bromellite (BeO), Br_O; r2SCAN with HSE06 band edges (remark: a charge may not be stable; this method missed its lab check on levels); E_ZPL (hole capture, initial charge 0) 8.38 eV; lattice relaxation energy for hole capture by the 0 charge state 2.47 eV; mean phonon energy ħω for hole capture at q = 0 104 meV; lower limit of the Huang-Rhys parameter for hole capture at q = 0 23.7; classical barrier ΔE_b for non-radiative hole capture in the 0 charge state 3.52 eV; PL band width W(300 K) for hole capture by the 0 state 1.22 eV
MgAl2O4 spinel in Fd-3m, vanadium (V, which isn't a vacancy) on Al's site; HSE06 (remark: this method missed its lab check on levels); zero-phonon line (ZPL) for electron capture at q = +1 4.45 eV; E_rel (e⁻ capture at q = +1) 1.23 eV; average vibrational quantum for electron capture by a centre of charge +1 91 meV; lower bound on the electron–phonon coupling strength (Huang–Rhys S) for electron capture at defect charge +1 13.5; classical ΔE_b for nonradiative electron capture at charge +1 2.10 eV; emission peak energy for radiative electron capture in charge state +1 3.22 eV